Computed values

[rev-vdW-DF2] atomic C on the Ru(10-11) surface, 1.5 C atoms/nm², most stable site: largest displacement of a host atom = 0.09 Å, strain energy of the host lattice = 0.17 eV
[hybrid DFT (HSE06)] Si2N2O (Cmc2_1), nickel-for-silicon substitution (NiSi), charge -2, spin 1, about C1 symmetry, nucleus: N with 2 Si at 1.65 Å and 1 Ni at 1.95 Å, 1.95 Å from the atom with the most spin, mean of 2 alike: principal ¹⁴N hyperfine value (smallest in size) = 9.43 MHz, principal ¹⁴N hyperfine value (middle in size) = 9.90 MHz, principal ¹⁴N hyperfine value (largest in size) = 14.5 MHz, core-polarization part of the isotropic ¹⁴N hyperfine coupling = -1.05 MHz
[r2SCAN+rVV10 with HSE06 band edges + a polaron self-interaction correction] ZnTe, gadolinium-for-zinc substitution (GdZn) (remark: spin-orbit coupling matters here, and is left out; a charge may not be stable; this method missed its lab check; 4f levels left out): transition level above valence band (+1/0) = 1.79 eV, transition level below conduction band (+1/0) = 0.53 eV
[r2SCAN ΔSCF] amorphous In-Ga-Zn-O (In:Ga:Zn = 5:1:3), Zn atom (neighbours O at 1.90, 1.91, 2.02 and 2.04 Å; nearest metal Zn at 2.86 Å; 2.56 Å from the defect) at interstitial H (charge +1; as a hydroxyl; nearest metals Zn at 2.3 Å, Zn at 2.4 Å, Zn at 2.6 Å, In at 2.8 Å and Zn at 3.0 Å) (remark: not checked against measurements; a learned potential made the glass; without the cell's charged background, about 0.2 eV higher per unit of positive charge): core-level Zn 2p binding-energy shift (relative to its element's mean in the defect-free film) = 0.24 eV